First-principles data

| compound | space group | system | theory | remark | ionization potential (IP) [eV] |
|---|---|---|---|---|---|
| (100)-oriented tetragonal AgCd2GaSe4 surface | I-42m | slab thickness = 15.0 Å | HSE06 hybrid DFT | - | 6.5 |
| tetragonal MgSO4 (magnesium sulfate) | I41/amd | (110) facet, slab thickness = 11.6 Å | HSE06 hybrid DFT | - | 9.3 |
| (100)-oriented tetragonal Li2SrGeS4 surface | I-42m | slab thickness = 16.3 Å | HSE06 hybrid DFT | - | 7.2 |
| In4AlP2Sb3 | Imm2 | (010) surface, 6.6 Å film | r2SCAN meta-GGA | - | 4.7 |
| CuAsSe2 | Pna21 | (100) surface, 3.8 Å film | DFT (PBEsol) | - | 4.8 |
| rhombohedral LiSbO3 (lithium antimonate) | R-3c | (11-20) facet, slab thickness = 10.4 Å | MGGAC | - | 8.0 |
| ZrPt2Se5Te | Cm | sheet, 1 layer | HSEsol | doubtful | 5.6 |
| trigonal ordered In0.5Ga0.5Te | P3m1 | free-standing 2D crystal, 2-layer | HLE17 | doubtful | 6.3 |